Q: What does PET-OMat-S (machine-learned potential) give for L12 AlCu3?
A: The volume is 12.4 Å³ per atom.

Task: estimate the PBE+D3(BJ) result for SnGe3S7Se (P3m1, trigonal).
Answer: volume 20.4 Å³ per atom

Q: What does PBE give for Hf2GeSiO8 (I-4, tetragonal)?
A: The volume is 10.2 Å³ per atom.

Task: estimate the PBEsol result for RuRh5 (C2/m).
Answer: volume 13.5 Å³ per atom